{"formula": "low-density non-crystalline InGaZnO4 (mass density 5.24 g/cm³)", "case": "H atom (neighbours Ga at 1.72 Å (which has 3 O), Ga at 1.74 Å (3 O); nearest O at 2.70 and 2.71 Å) at an O vacancy holding two H (charge +2; as one H on metal and a hydroxyl; the missing O was bonded to 2 Ga and 2 Zn; nearest metals Ga at 1.8 Å, Ga at 1.9 Å, Zn at 2.6 Å, Zn at 3.4 Å and Zn at 3.6 Å)", "xc": "DFT-r2SCAN", "remark": "such values missed their lab check, which had only other elements; a learned potential made the glass; includes a lasting rearrangement of the glass", "²H NMR quadrupolar coupling parameter C_Q [MHz]": 0.076, "quadrupole asymmetry parameter η": 0.13}